tetragonal Hf$_{4}$WRu (space group P4/mmm); DFT-PBEsol; formation enthalpy: -0.16 eV per atom
tetragonal FeNi$_{4}$ (space group I4/m); MS0 (remark: doubtful: it includes the strain energy of another functional's geometry); formation enthalpy: -0.05 eV per atom